Relaxed structures from a DFT study of Ti on Ga's site at the As core of the 30° Shockley partial in GaAs (F-43m)

They can include metastable forms and reference structures, such as a clean host or a free molecule. Learned potentials proposed many of the starting structures, and made any amorphous part.

The defect in the dipole's cell (As288Ga287Ti, net moment 1 μB), relaxed in r2SCAN:
576
Lattice="21.4436 -19.6645 0.9696 20.3312 19.6645 -0.8532 0 0 16.0337" pbc="T T T"
As 12.495 9.409 -0.357
Ga 28.723 10.223 -0.288
As 17.197 6.134 -0.182
As 24.152 6.121 -0.152
Ga 19.517 6.941 -0.15
Ga 26.458 6.935 -0.206
As 19.488 9.393 -0.163
As 26.427 9.386 -0.211
Ga 14.83 10.217 -0.231
Ga 21.804 10.203 -0.158
As 14.855 12.677 -0.204
Ga 24.111 13.467 -0.153
As 21.913 2.851 -0.071
Ga 17.261 3.683 -0.116
Ga 24.218 3.669 -0.097
As 21.802 12.656 -0.123
Ga 17.187 13.488 -0.131
As 24.129 15.918 -0.08
Ga 15.212 0.417 0.046
Ga 22.024 0.399 0.046
As 17.251 15.944 -0.045
Ga 19.581 16.777 -0.019
As 12.965 -0.45 0.115
Ga 26.859 -2.857 0.238
Ga 12.982 -2.911 0.275
As 29.294 -6.936 0.404
As 31.642 -3.584 0.396
Ga 10.727 -6.302 0.463
Ga 31.622 -6.065 0.497
As 10.752 -3.892 0.457
As 8.391 -7.008 0.592
Ga 6.094 -2.938 0.679
Ga 33.999 -2.806 0.862
As 6.183 -0.492 0.853
Ga 3.944 0.413 0.97
As 41.221 -0.424 1.103
Ga 38.933 0.413 1.163
As 4.23 2.864 1.217
As 34.161 -0.364 1.281
Ga 6.59 3.657 1.3
As 6.646 6.127 1.387
Ga 34.489 3.748 1.506
As 34.526 6.19 1.535
Ga 8.987 6.931 1.563
Ga 11.33 10.258 1.62
As 9.553 -0.601 1.658
As 11.425 2.811 1.698
As 32.19 2.995 1.675
As 13.691 6.134 1.725
Ga 29.909 6.995 1.671
As 29.892 9.435 1.692
Ga 13.743 3.677 1.802
As 27.622 6.134 1.79
Ga 16.02 6.948 1.807
As 16.002 9.404 1.787
As 22.962 9.388 1.842
Ga 18.328 10.214 1.839
Ga 25.272 10.201 1.803
As 25.264 12.652 1.833
As 18.433 2.858 1.911
As 25.382 2.855 1.911
Ga 20.746 3.671 1.921
Ga 27.679 3.677 1.85
As 20.681 6.123 1.863
Ga 22.994 6.935 1.853
As 18.34 12.67 1.876
Ga 20.66 13.486 1.893
As 23.218 -0.42 2.048
As 30.041 -0.408 1.955
Ga 11.748 0.385 2.048
Ga 25.519 0.402 2.009
As 20.709 15.942 1.977
Ga 23.025 16.774 1.957
As 16.273 -0.413 2.108
Ga 18.572 0.409 2.067
As 18.731 -16.788 2.211
Ga 21.043 -15.958 2.181
As 21.042 -3.685 2.189
Ga 16.405 -2.866 2.211
Ga 23.354 -2.871 2.192
As 21.107 -13.502 2.255
Ga 16.498 -12.668 2.313
Ga 23.427 -12.685 2.268
As 16.502 -10.218 2.333
As 23.45 -10.228 2.293
Ga 18.81 -9.404 2.291
Ga 25.774 -9.414 2.338
As 18.788 -6.952 2.272
As 25.767 -6.957 2.309
Ga 14.154 -6.154 2.345
Ga 21.1 -6.137 2.258
As 14.111 -3.699 2.296
As 28.051 -3.678 2.286
Ga 30.372 -2.82 2.322
Ga 28.092 -6.134 2.38
Ga 9.545 -2.983 2.379
Ga 32.168 0.655 2.377
As 30.45 -10.257 2.488
Ga 11.875 -9.439 2.463
As 11.86 -6.995 2.488
As 32.793 -6.931 2.537
Ga 7.235 -6.196 2.613
As 7.243 -3.751 2.658
Ga 35.135 -6.147 2.758
As 35.19 -3.69 2.844
Ti 7.533 0.444 2.794
Ga 37.546 -2.888 2.938
As 2.838 -0.426 2.978
Ga 0.553 0.42 3.034
As 37.789 -0.435 3.149
Ga 35.506 0.367 3.245
As 7.828 2.884 3.354
As 35.617 2.857 3.461
Ga 10.204 3.629 3.636
As 10.181 6.103 3.604
Ga 33.379 6.99 3.559
Ga 31.084 3.846 3.69
As 31.051 6.261 3.678
Ga 12.508 6.95 3.705
As 12.501 9.42 3.653
Ga 28.737 10.223 3.716
As 14.927 2.858 3.849
As 28.841 2.861 3.842
As 17.191 6.127 3.828
Ga 26.466 6.947 3.799
As 19.491 9.394 3.845
As 26.433 9.398 3.796
Ga 14.833 10.229 3.779
As 14.849 12.689 3.808
As 21.918 2.853 3.934
Ga 17.254 3.673 3.896
Ga 24.22 3.67 3.909
As 24.16 6.124 3.855
Ga 19.514 6.939 3.86
Ga 21.808 10.21 3.851
As 21.816 12.667 3.885
Ga 17.181 13.492 3.883
Ga 24.13 13.484 3.855
As 24.174 15.945 3.931
Ga 22.059 0.403 4.042
Ga 28.912 0.38 3.98
As 17.234 15.947 3.975
Ga 19.562 16.778 3.995
As 19.764 -0.417 4.061
As 26.627 -0.422 4.057
Ga 15.047 0.412 4.079
As 22.187 -16.783 4.179
Ga 17.578 -15.963 4.233
Ga 24.518 -15.957 4.193
As 17.575 -3.688 4.212
As 24.53 -3.692 4.22
Ga 19.877 -2.868 4.183
As 12.719 -0.432 4.178
As 17.64 -13.504 4.299
As 24.586 -13.501 4.275
Ga 19.95 -12.683 4.267
Ga 26.917 -12.684 4.34
As 19.965 -10.226 4.293
Ga 15.349 -9.41 4.348
Ga 22.282 -9.41 4.293
As 15.326 -6.961 4.334
As 22.265 -6.956 4.271
Ga 17.63 -6.14 4.277
Ga 24.586 -6.145 4.297
Ga 12.934 -2.881 4.289
Ga 26.848 -2.866 4.254
As 13.05 -10.239 4.434
As 26.952 -10.222 4.356
As 29.298 -6.931 4.411
As 31.659 -3.581 4.401
Ga 29.286 -9.404 4.464
Ga 10.667 -6.132 4.475
Ga 31.629 -6.064 4.503
As 10.627 -3.648 4.475
As 8.384 -6.993 4.599
Ga 6.157 -2.9 4.721
Ga 34.039 -2.843 4.855
As 6.368 -0.425 4.87
Ga 32.254 0.65 4.861
Ga 4.052 0.423 4.967
As 41.154 -0.422 5.13
Ga 38.866 0.416 5.203
As 4.249 2.883 5.22
As 34.378 -0.43 5.276
Ga 6.586 3.732 5.318
As 6.643 6.178 5.393
Ga 34.511 3.752 5.485
As 34.536 6.193 5.542
As 32.228 2.975 5.638
Ga 8.994 6.944 5.57
Ga 11.331 10.264 5.63
As 11.396 2.8 5.729
As 13.683 6.122 5.74
Ga 29.904 7.004 5.708
As 29.89 9.441 5.711
Ga 13.732 3.659 5.823
Ga 27.671 3.682 5.828
As 27.618 6.138 5.798
Ga 16.014 6.941 5.817
As 16 9.399 5.793
Ga 18.327 10.21 5.847
Ga 25.27 10.196 5.812
As 25.257 12.646 5.848
As 30.242 -0.351 5.949
As 18.439 2.858 5.917
As 25.375 2.855 5.92
Ga 20.75 3.671 5.928
As 20.683 6.123 5.869
Ga 22.995 6.934 5.858
As 22.961 9.387 5.85
As 18.343 12.666 5.88
Ga 20.662 13.487 5.897
Ga 18.59 0.409 6.037
Ga 25.482 0.401 6.047
As 20.713 15.943 5.976
Ga 23.027 16.782 5.954
As 16.297 -0.419 6.051
As 23.192 -0.423 6.074
As 18.716 -16.785 6.224
Ga 21.032 -15.954 6.192
As 21.039 -3.687 6.203
Ga 16.408 -2.871 6.203
Ga 23.35 -2.873 6.204
As 21.102 -13.499 6.265
Ga 16.504 -12.666 6.318
Ga 23.422 -12.677 6.277
As 16.504 -10.216 6.345
As 23.451 -10.221 6.301
Ga 18.812 -9.404 6.302
Ga 25.776 -9.405 6.348
As 18.787 -6.952 6.285
As 25.775 -6.947 6.317
Ga 14.16 -6.16 6.339
Ga 21.099 -6.139 6.269
As 14.116 -3.707 6.273
As 28.074 -3.658 6.29
Ga 30.4 -2.783 6.32
Ga 11.615 0.389 6.254
Ga 11.876 -9.441 6.435
As 11.863 -6.999 6.424
Ga 28.104 -6.119 6.387
As 30.453 -10.248 6.497
As 32.791 -6.926 6.549
Ga 7.227 -6.212 6.627
Ga 9.521 -3 6.606
As 7.224 -3.77 6.708
Ga 35.131 -6.143 6.779
As 35.175 -3.685 6.88
As 2.847 -0.415 6.937
Ga 37.526 -2.875 6.96
Ga 0.565 0.425 7.004
Ga 7.325 0.441 6.986
As 9.502 -0.607 7.246
As 37.705 -0.416 7.203
Ga 35.41 0.445 7.335
As 7.756 2.859 7.314
As 35.6 2.903 7.482
Ga 10.15 3.61 7.644
As 10.157 6.089 7.615
Ga 33.373 6.993 7.564
Ga 31.086 3.726 7.675
As 31.071 6.178 7.675
Ga 12.492 6.94 7.713
As 12.495 9.412 7.66
Ga 28.723 10.223 7.726
As 28.814 2.884 7.839
As 17.199 6.135 7.836
Ga 26.458 6.935 7.811
As 26.427 9.386 7.806
Ga 14.831 10.219 7.786
As 14.855 12.679 7.813
Ga 28.999 0.44 7.913
As 14.953 2.856 7.856
As 21.914 2.851 7.945
Ga 17.265 3.684 7.901
Ga 24.219 3.669 7.919
As 24.152 6.121 7.865
Ga 19.519 6.943 7.867
As 19.49 9.396 7.855
Ga 21.807 10.207 7.859
As 21.805 12.662 7.895
Ga 17.187 13.489 7.886
Ga 24.115 13.477 7.865
As 24.135 15.932 7.941
As 26.699 -0.41 8.034
As 17.249 15.945 7.973
Ga 19.578 16.779 8
As 12.963 -0.455 8.139
As 19.724 -0.416 8.077
Ga 15.211 0.415 8.061
Ga 22.025 0.399 8.06
As 22.189 -16.78 8.18
Ga 17.578 -15.957 8.249
Ga 24.518 -15.947 8.195
As 17.56 -3.685 8.221
As 24.54 -3.684 8.227
Ga 19.865 -2.867 8.192
As 17.639 -13.5 8.311
As 24.586 -13.493 8.28
Ga 19.949 -12.681 8.278
As 19.969 -10.225 8.302
Ga 22.285 -9.408 8.303
As 15.313 -6.96 8.344
As 22.271 -6.953 8.28
Ga 17.619 -6.139 8.286
Ga 24.592 -6.139 8.305
Ga 12.986 -2.916 8.292
Ga 26.86 -2.858 8.255
Ga 26.915 -12.675 8.359
As 13.029 -10.222 8.439
As 26.949 -10.216 8.37
Ga 15.338 -9.412 8.357
As 29.294 -6.931 8.422
As 31.643 -3.582 8.413
Ga 29.285 -9.403 8.475
Ga 10.729 -6.304 8.475
Ga 31.624 -6.062 8.515
As 10.755 -3.894 8.473
As 8.392 -7.007 8.605
Ga 6.098 -2.902 8.733
Ga 33.999 -2.804 8.88
As 6.128 -0.429 8.908
Ga 3.893 0.447 8.998
As 41.212 -0.422 9.125
Ga 38.926 0.414 9.182
As 4.217 2.888 9.233
As 34.163 -0.363 9.298
Ga 6.578 3.692 9.308
As 6.636 6.149 9.402
Ga 34.489 3.748 9.523
As 34.527 6.191 9.551
Ga 8.982 6.936 9.583
Ga 11.329 10.258 9.638
As 11.429 2.813 9.706
As 32.19 2.995 9.692
As 13.691 6.134 9.742
Ga 29.909 6.992 9.685
As 29.893 9.43 9.704
As 9.579 -0.621 9.776
Ga 13.746 3.678 9.818
As 27.623 6.132 9.806
Ga 16.02 6.948 9.825
As 16.002 9.404 9.804
Ga 25.272 10.199 9.819
As 25.263 12.651 9.849
As 18.436 2.858 9.928
As 25.382 2.854 9.927
Ga 20.748 3.671 9.938
Ga 27.679 3.676 9.867
As 20.682 6.123 9.88
Ga 22.994 6.935 9.87
As 22.962 9.388 9.859
Ga 18.327 10.214 9.856
As 18.339 12.67 9.893
Ga 20.659 13.487 9.91
As 30.041 -0.407 9.972
Ga 25.518 0.402 10.026
As 20.707 15.943 9.995
Ga 23.022 16.774 9.975
As 16.281 -0.415 10.119
As 23.218 -0.421 10.064
Ga 11.765 0.396 10.075
Ga 18.578 0.409 10.081
As 18.728 -16.787 10.229
Ga 21.039 -15.955 10.2
As 21.042 -3.686 10.206
Ga 16.41 -2.868 10.226
Ga 23.354 -2.871 10.209
As 21.105 -13.5 10.274
Ga 16.498 -12.668 10.33
Ga 23.424 -12.681 10.289
As 16.502 -10.218 10.35
As 23.449 -10.225 10.313
Ga 18.811 -9.405 10.308
As 18.788 -6.952 10.289
As 25.766 -6.952 10.329
Ga 21.101 -6.138 10.275
As 14.119 -3.706 10.309
As 28.051 -3.677 10.304
Ga 30.372 -2.819 10.339
Ga 25.772 -9.407 10.362
Ga 14.158 -6.16 10.36
Ga 28.092 -6.132 10.399
Ga 9.556 -3.013 10.407
Ga 32.169 0.655 10.395
As 30.45 -10.253 10.507
Ga 11.878 -9.446 10.475
As 11.865 -7.005 10.496
As 32.793 -6.931 10.555
Ga 7.235 -6.205 10.626
As 7.252 -3.761 10.678
Ga 35.135 -6.147 10.776
Ga 7.495 0.414 10.777
As 35.189 -3.69 10.862
Ga 37.544 -2.888 10.956
As 2.821 -0.425 11.002
Ga 0.54 0.422 11.06
As 37.787 -0.435 11.169
Ga 35.505 0.368 11.265
As 7.799 2.826 11.295
As 35.616 2.857 11.479
Ga 10.174 3.59 11.635
As 10.165 6.075 11.617
Ga 33.379 6.989 11.576
Ga 31.084 3.847 11.707
As 31.05 6.261 11.695
Ga 12.494 6.935 11.72
As 12.495 9.409 11.669
Ga 28.739 10.214 11.729
As 17.191 6.127 11.845
Ga 26.465 6.944 11.816
As 26.433 9.395 11.812
Ga 14.827 10.223 11.796
As 14.846 12.685 11.825
As 14.93 2.856 11.864
As 28.841 2.861 11.859
Ga 17.255 3.673 11.912
Ga 24.22 3.669 11.926
As 24.16 6.123 11.871
Ga 19.514 6.939 11.876
As 19.49 9.394 11.862
Ga 21.808 10.209 11.867
As 21.816 12.665 11.901
Ga 17.179 13.49 11.9
Ga 24.13 13.483 11.872
As 24.179 15.942 11.944
Ga 28.912 0.38 11.997
As 21.918 2.853 11.952
As 17.232 15.945 11.992
Ga 19.559 16.775 12.013
As 19.765 -0.417 12.078
As 26.626 -0.422 12.075
Ga 15.066 0.411 12.092
Ga 22.06 0.402 12.059
As 22.182 -16.781 12.197
Ga 24.511 -15.951 12.214
As 17.576 -3.689 12.229
As 24.529 -3.691 12.239
Ga 19.878 -2.869 12.2
As 12.749 -0.44 12.185
Ga 17.577 -15.962 12.252
As 17.639 -13.503 12.318
As 24.584 -13.497 12.295
Ga 19.949 -12.682 12.286
As 19.964 -10.225 12.311
Ga 22.281 -9.41 12.313
As 22.265 -6.956 12.29
Ga 17.63 -6.141 12.294
Ga 24.585 -6.143 12.318
Ga 12.945 -2.89 12.301
Ga 26.847 -2.865 12.272
Ga 26.916 -12.685 12.366
As 26.951 -10.223 12.378
Ga 15.349 -9.411 12.366
As 15.327 -6.963 12.352
As 29.298 -6.932 12.43
As 31.658 -3.582 12.418
As 13.049 -10.24 12.451
Ga 29.285 -9.405 12.484
Ga 10.677 -6.157 12.487
Ga 31.629 -6.064 12.52
As 10.647 -3.683 12.485
As 8.389 -7.005 12.609
Ga 6.167 -2.907 12.729
As 6.402 -0.443 12.83
Ga 34.039 -2.843 12.873
Ga 32.254 0.65 12.878
Ga 4.081 0.413 12.961
As 41.152 -0.424 13.154
Ga 38.864 0.416 13.225
As 4.25 2.869 13.229
As 34.377 -0.43 13.294
Ga 6.6 3.669 13.3
As 6.649 6.132 13.397
Ga 34.51 3.754 13.503
As 34.534 6.194 13.561
Ga 8.989 6.929 13.583
Ga 11.328 10.258 13.646
As 11.391 2.789 13.733
As 32.228 2.975 13.655
Ga 29.903 7.004 13.726
As 29.89 9.44 13.729
Ga 13.726 3.655 13.833
Ga 27.67 3.682 13.845
As 13.68 6.117 13.754
As 27.617 6.138 13.815
Ga 16.011 6.938 13.832
As 15.998 9.397 13.809
Ga 25.269 10.192 13.828
As 18.438 2.858 13.934
As 25.375 2.855 13.937
Ga 20.75 3.67 13.945
As 20.682 6.122 13.886
Ga 22.995 6.932 13.875
As 22.96 9.384 13.867
Ga 18.325 10.208 13.863
As 25.257 12.641 13.863
As 18.342 12.664 13.896
Ga 20.662 13.485 13.913
As 30.241 -0.351 13.966
As 20.714 15.941 13.991
Ga 23.03 16.775 13.966
As 16.302 -0.419 14.071
As 23.191 -0.422 14.092
Ga 18.594 0.409 14.056
Ga 25.481 0.402 14.065
As 18.716 -16.786 14.242
Ga 21.032 -15.955 14.212
As 21.038 -3.686 14.221
Ga 16.409 -2.871 14.221
Ga 23.349 -2.872 14.222
Ga 11.637 0.38 14.239
As 21.102 -13.5 14.284
Ga 16.503 -12.665 14.337
Ga 23.423 -12.679 14.299
As 23.451 -10.223 14.321
Ga 18.811 -9.403 14.321
As 18.786 -6.951 14.303
As 25.775 -6.95 14.337
Ga 21.098 -6.138 14.288
As 14.118 -3.708 14.293
As 28.074 -3.659 14.308
Ga 30.4 -2.783 14.337
As 16.503 -10.215 14.364
Ga 25.778 -9.409 14.37
As 11.864 -7.003 14.447
Ga 14.16 -6.161 14.357
Ga 28.103 -6.12 14.405
As 30.451 -10.259 14.513
Ga 11.876 -9.444 14.455
As 32.789 -6.931 14.566
Ga 7.232 -6.231 14.637
Ga 9.535 -3.029 14.598
As 7.237 -3.797 14.705
Ga 35.129 -6.146 14.796
As 35.174 -3.687 14.897
As 2.873 -0.423 14.941
Ga 7.369 0.408 14.948
Ga 37.525 -2.877 14.977
Ga 0.584 0.42 15.018
As 9.547 -0.637 15.169
As 37.704 -0.417 15.223
As 7.765 2.833 15.327
Ga 35.409 0.445 15.353
As 35.6 2.903 15.499
As 10.157 6.079 15.628
Ga 33.371 6.994 15.584
Ga 10.155 3.597 15.659
Ga 31.085 3.728 15.693
As 31.07 6.18 15.694
Ga 12.49 6.935 15.729
Ga 28.998 0.44 15.93
As 14.948 2.856 15.871
As 28.813 2.885 15.857
As 19.722 -0.415 16.097
As 26.698 -0.41 16.051
As 22.196 -16.785 16.197
Ga 24.528 -15.964 16.213
As 17.559 -3.683 16.241
As 24.54 -3.684 16.244
Ga 19.864 -2.866 16.21
Ga 17.579 -15.957 16.267
As 17.638 -13.5 16.329
As 24.591 -13.507 16.296
Ga 19.949 -12.681 16.296
As 19.968 -10.225 16.32
Ga 22.284 -9.408 16.321
As 22.271 -6.953 16.297
Ga 17.617 -6.137 16.305
Ga 24.591 -6.139 16.322
Ga 26.926 -12.705 16.368
As 26.954 -10.237 16.384
Ga 15.336 -9.41 16.376
As 15.311 -6.957 16.364
As 13.028 -10.22 16.461
Ga 29.284 -9.41 16.489
